Computed values

r²SCAN run on AlIn3P3Sb [Pmm2], on the lattice of In3AlAs3Sb finished: calculated lowest direct bandgap = 0.502 eV